At the r2SCAN meta-GGA level, magnesium impurity at the (20-21)[1-210] symmetric tilt boundary in hexagonal close-packed ruthenium (A = 0.72 nm² per solute) (remark: not checked against measurements; the host has moments that may be an artifact) shows a ΔE_seg,FS from substitutional bulk Ru, minimum-energy site on either fracture surface, negative if bound of -2.00 eV.